| Formula | Symmetry | Case | Functional | Remark | Result |
|---|---|---|---|---|---|
| Sc4N2O3 | C2/m, monoclinic | - | r²SCAN | - | E_form -2.92 eV per atom |
| Ni2Nb | Immm, orthorhombic | under biaxial strain of +2.4% in the (001) plane | vdW-DF-cx | - | D(E) averaged from about 0.2 eV below to about 0.2 eV above E_F 0.736 states/eV per atom; mean Fermi velocity ⟨v_F⟩ 3.841 10⁵ m/s; strain energy per atom 16.91 meV/atom; average in-plane normal stress (+ tensile, − compressive) 8.513 GPa |
| SnInAgO4 | I-4, tetragonal | - | HSE | - | E_form -1.11 eV per atom |
| Sr2ScNbO6 | Fm-3m | - | optB88-vdW | without LO-TO splitting | highest phonon wavenumber at q = 0 (without LO–TO splitting) 840 cm⁻¹ |
| InGaZnO4 | R3m | at 10 GPa | G0W0+BSE | - | RI at 589 nm (incl. excitons) 1.973 |
| Ca3Ba2Ge | R-3m, rhombohedral | - | GGA-PBEsol | without LO-TO splitting | highest phonon wavenumber at q = 0 (without LO–TO splitting) 216 cm⁻¹ |
| TiHf4 | R-3m | - | GGA-PBEsol | - | D(E) averaged from about 0.2 eV below to about 0.2 eV above E_F 1.888 states/eV per atom; spin polarisation in the vicinity of the Fermi level 5.32 %; direction-averaged ω_p 4.467 eV; intraband plasma energy for polarisation parallel to the basal plane 4.454 eV; Drude ħω_p (c-axis component) 4.492 eV; ρ_0λ averaged over transport directions 7.424 10⁻¹⁶ Ω m² |
| Mg2SiGeSe6 | R3, rhombohedral | - | HSE | doubtful | electron effective mass 0.11 m_e |